Ni1 Ru1 (P4/mmm) by DFT (r2SCAN) -> electronic DOS in a window of about ±0.2 eV centered on the Fermi energy 1.182 states/eV per atom, average electron speed at the Fermi level 4.281 10⁵ m/s